r²SCAN predicts that a Ga atom (bonded to 4 O at 1.82 to 1.94 Å) in amorphous InGaZnO4 of low density (4.75 g/cm³) (defect-free, quenched sample 8) (remark: such values missed their lab check; a learned potential made the glass) has a ⁷¹Ga QCC (C_Q) of -24.6 MHz and an asymmetry parameter η of the electric field gradient tensor of 0.87.
r²SCAN gives a Ga atom (bonded to 5 O; 3.99 Å from the defect) at an O vacancy (charge 0; the missing O was bonded to 4 Ga; nearest metals Ga at 1.4 Å, Ga at 2.0 Å, Ga at 2.1 Å, Ga at 2.2 Å and Ga at 3.4 Å) in Ga$_{2}$O$_{3}$ (amorphous) (remark: such values missed their lab check; a learned potential made the glass) a ⁷¹Ga QCC (C_Q) of -23.3 MHz and an asymmetry parameter η of the electric field gradient tensor of 0.86.
HSE06 on r²SCAN geometries gives a Ga atom (bonded to 5 O; 1.99 Å from the defect) at an O vacancy holding one H (charge -1; as H on metal; the missing O was bonded to 1 Ga and 3 Zn; nearest metals Ga at 1.6 Å, Zn at 1.6 Å, Ga at 2.0 Å, Ga at 3.2 Å and Ga at 3.3 Å) in amorphous multicomponent oxide with In, Ga and Zn cations in a mole ratio of 1:3:2 (remark: such values missed their lab check; a learned potential made the glass; it may ionize in a larger cell; metals trap two of the electrons, and in HSE06 such forms are almost never as stable as charge +1) a ⁷¹Ga QCC (C_Q) of -16.0 MHz.
LAK on r²SCAN geometries predicts that a Ga atom (bonded to 4 O; 3.57 Å from the defect) at interstitial H (charge +1; as a hydroxyl; nearest metals Ga at 2.5 Å, Ga at 2.7 Å, In at 2.7 Å, In at 2.7 Å and Ga at 2.8 Å) in amorphous In-Ga oxide (In:Ga = 1:1) (remark: such values missed their lab check; a learned potential made the glass) has a ⁷¹Ga QCC (C_Q) of 15.5 MHz.
r²SCAN gives a Ga atom (bonded to 4 O; 2.42 Å from the defect) at interstitial H (charge +1; as a hydroxyl; nearest metals Zn at 2.3 Å, Ga at 2.4 Å, Ga at 2.7 Å, Zn at 2.9 Å and Zn at 3.1 Å) in amorphous In-Ga-Zn oxide (In:Ga:Zn = 1:1:2) (remark: such values missed their lab check; a learned potential made the glass; includes a lasting rearrangement of the glass) a ⁷¹Ga QCC (C_Q) of 18.0 MHz and an asymmetry parameter η of the electric field gradient tensor of 0.69.
LAK on r²SCAN geometries gives a Ga atom (bonded to 4 O; 3.08 Å from the defect) at interstitial H (charge -1; as a hydroxyl; nearest metals Ga at 2.6 Å, In at 2.6 Å, Ga at 2.6 Å, In at 2.7 Å and Ga at 3.1 Å) in amorphous In-Ga-Zn oxide (In:Ga:Zn = 2:2:1) (remark: such values missed their lab check; a learned potential made the glass; it may ionize in a larger cell; metals trap two of the electrons, and in HSE06 such forms are almost never as stable as charge +1) a ⁷¹Ga QCC (C_Q) of -8.0 MHz.
HSE06 on r²SCAN geometries predicts that a Ga atom (bonded to 4 O at 1.82 to 1.88 Å) (the higher in coupling of 2 such) in amorphous multicomponent oxide with In, Ga and Zn cations in a mole ratio of 2:3:1 (pristine, quenched model 1) (remark: such values missed their lab check; a learned potential made the glass; the sign means little, as η is near 1) has a ⁷¹Ga QCC (C_Q) of 15.4 MHz.
HSE06 on r²SCAN geometries gives a Ga atom (bonded to 5 O at 1.83 to 2.08 Å) in amorphous multicomponent oxide with In, Ga and Zn cations in a mole ratio of 1:3:6 (pristine, quenched model 4) (remark: such values missed their lab check; a learned potential made the glass) a ⁷¹Ga QCC (C_Q) of -9.9 MHz.
HSE06 on r²SCAN geometries predicts that a Ga atom (bonded to 4 O; 3.33 Å from the defect) at an O vacancy (charge +2; the missing O was bonded to 3 Ga and 1 Zn; nearest metals Ga at 2.1 Å, Ga at 2.3 Å, Ga at 2.8 Å, Zn at 2.9 Å and Ga at 3.1 Å) in a-Ga-Zn-O (cation ratio Ga:Zn = 5:1) (remark: such values missed their lab check; a learned potential made the glass; includes a lasting rearrangement of the glass) has a ⁷¹Ga QCC (C_Q) of -13.5 MHz.
r²SCAN predicts that a Ga atom (bonded to 4 O; 3.84 Å from the defect) at an O vacancy (charge 0; the missing O was bonded to 2 Ga and 2 Zn; nearest metals Ga at 1.6 Å, Ga at 1.7 Å, Zn at 2.6 Å, Zn at 2.8 Å and Zn at 3.3 Å) in a-Ga-Zn-O (cation ratio Ga:Zn = 1:2) (remark: such values missed their lab check; a learned potential made the glass; includes a lasting rearrangement of the glass) has a ⁷¹Ga QCC (C_Q) of -7.4 MHz and an asymmetry parameter η of the electric field gradient tensor of 0.66.
HSE06 on r²SCAN geometries predicts that a Ga atom (bonded to 5 O; 3.28 Å from the defect) at interstitial H (charge +1; as a hydroxyl; nearest metals Ga at 2.4 Å, Ga at 2.4 Å, Ga at 2.7 Å, Ga at 2.8 Å and Ga at 3.0 Å) in a-In-Ga-O (cation ratio In:Ga = 1:2) (remark: such values missed their lab check; a learned potential made the glass; includes a lasting rearrangement of the glass) has a ⁷¹Ga QCC (C_Q) of -14.2 MHz.